| Compound | Symmetry | Case | Method | Remark | Result |
|---|---|---|---|---|---|
| shorted capacitor of polar (Pca21) Hf0.5Zr0.5O2 (001) on W(110) and under Mo(110) | - | 8 cation planes thick, ordered alloy, bcc W and bcc Mo strained to fit the film, abrupt single-domain model, polarization counted from cubic fluorite, polarized away from the top interface | TASK on r²SCAN+rVV10 geometries | the same calculation in HSE06 missed its lab check; sensitive to the k-mesh | electron barrier (interface that the polarization points away from) 2.00 eV; electron barrier (interface that the polarization points toward) 2.24 eV; hole barrier (interface that the polarization points away from) 3.35 eV; hole barrier (interface that the polarization points toward) 3.10 eV |
| Ni2Si | Pnma | 0.2 at.% excess Si | RPBE + transition-state theory with r²SCAN vibrations | the same calculation in r2SCAN missed its lab check on diffusion in compounds; a lower path may exist | Arrhenius activation energy at 300 °C of the net-transport (not tracer) diffusivity of Si (along b) 0.83 eV; log10 of the net-transport (not tracer) diffusivity of Si in cm²/s at 100 °C (along b) -19.7; log10 of the net-transport (not tracer) diffusivity of Si in cm²/s at 300 °C (along b) -15.3; log10 of the net-transport (not tracer) diffusivity of Si in cm²/s at 400 °C (along b) -14.2 |